Calculated properties

## YCoNiGe2 (I-4m2)
DFT (r2SCAN) results
interband contribution to ε2 at 3 eV: 11
interband contribution to ε2 at 5 eV: 8.9

## CaMg9Pd3 (C2/m)
DFT (r2SCAN) results
interband contribution to ε2 at 0.5 eV: 137
interband contribution to ε2 at 0.75 eV: 61
interband contribution to ε2 at 1 eV: 38
interband contribution to ε2 at 1.25 eV: 22
interband contribution to ε2 at 1.5 eV: 14
interband contribution to ε2 at 2 eV: 7.5

## LiWPt6 (P4/mmm)
DFT (r2SCAN) results
interband contribution to ε2 at 3 eV: 24
interband contribution to ε2 at 5 eV: 6.9

## CuAuSn2Se4 (Fmm2)
r2SCAN+rVV10 results
interband contribution to ε2 at 0.5 eV: 66
interband contribution to ε2 at 0.75 eV: 26
interband contribution to ε2 at 1 eV: 10
interband contribution to ε2 at 1.25 eV: 4.5
interband contribution to ε2 at 1.5 eV: 3.7
interband contribution to ε2 at 2 eV: 5.3